oxygen on -3%-strained Co_ML/Re(0001) by the mean of r²SCAN and BEEF-vdW (remark: may be unconverged) -> change in work function at a coverage of 1/4 monolayer 0.75 eV
O/Rh(111) system at an applied strain of +3% by the mean of r²SCAN and BEEF-vdW (remark: may be unconverged) -> change in work function at a coverage of 1/4 monolayer 0.41 eV
oxygen on a monolayer of Co on Ni(111) at +2% strain by r²SCAN (our DFT code) (remark: may be unconverged) -> change in work function at a coverage of 1/4 monolayer 0.56 eV
oxygen on -3%-strained Co_ML/Ir(111) by r²SCAN (VASP, four layers) (remark: may be unconverged) -> change in work function at a coverage of 1/4 monolayer 0.54 eV
O* on +7.7%-strained Ni_ML/Pt/Ni(111) by BEEF-vdW (Quantum ESPRESSO) (remark: may be unconverged) -> change in work function at a coverage of 1/4 monolayer 0.59 eV
oxygen adsorbed on a single atomic layer of rhenium over cobalt on palladium (111) subjected to -4.9% strain by r²SCAN (our DFT code) (remark: may be unconverged) -> change in work function at a coverage of 1/4 monolayer 0.08 eV
oxygen on a monolayer of Ir on Rh on Ir(111) by the mean of r²SCAN and BEEF-vdW (remark: may be unconverged) -> change in work function at a coverage of 1/4 monolayer 0.19 eV
oxygen on a monolayer of Al on Re on Al(111) by HSE06 (our DFT code, free layers: 2, k points: 12, layers: 4) (remark: may be unconverged) -> change in work function at a coverage of 1/4 monolayer 0.61 eV
O* on +2%-strained Ni_ML/Cu/Ni(111) by r²SCAN (our DFT code) (remark: may be unconverged) -> change in work function at a coverage of 1/4 monolayer 0.50 eV
oxygen on Ni(111) at +5% strain by r²SCAN (our DFT code) (remark: may be unconverged) -> change in work function at a coverage of 1/4 monolayer 0.78 eV